a mean-field microkinetic model on r²SCAN+rVV10//rev-vdW-DF2 (worse than guessing on published processes) run on CoSi2 growth by thermal ALD on silicon-terminated CoSi2(111) from cobalt acetylacetonate, Co(acac)2, then SiCl4 and finally H2, doses: 10 Pa for 2 s then 100 Pa for 10 s then 100 Pa for 10 s, with 5 s purges, acac: acetylacetonate (remark: this model missed its lab check; growth from the precursor alone may be false; the model has no sink for the precursor's carbon, so any that stays limits growth; the precursor may be bound too weakly, as this method favours another spin; saturation is unsure, as dense layers rebuild the surface; no growth of CoSi2, with solid SiO2 favoured; that may be false, as this functional puts deposition too far uphill; not yet steady) finished: net per-cycle Co growth at 200 °C = 0.017 atoms/nm², net per-cycle Si growth at 200 °C = 0.017 atoms/nm²